{"compound": "double perovskite barium magnesium tungstate", "space_group": "Fm-3m", "method": "PBEsol", "maximum Gamma-point phonon wavenumber with the LO-TO correction [cm⁻¹]": 806}